First-principles data

- Cd3ZnTe3S in Pmm2, -2% uniaxial strain along [001]: PBEsol energy relative to the unstrained cell 0.979 meV/atom, uniaxial stress, positive in tension -0.512 GPa
- In2GaTe2Se in P-3m1, -1.5% biaxial strain in the (11-20) plane: PBEsol Drude plasma energy (mean over directions) 6.382 eV, resistivity times mean free path, ρλ (mean over directions) 12.05 10⁻¹⁶ Ω m², energy relative to the unstrained cell 2.890 meV/atom, mean in-plane stress, positive in tension -1.233 GPa
- NaGaSnS4 in I-4: r2SCAN energy of formation -0.86 eV/atom
- AuInSe4 in #12: PBEsol mean distance from the Se site to its 6 nearest neighbours 2.942 Å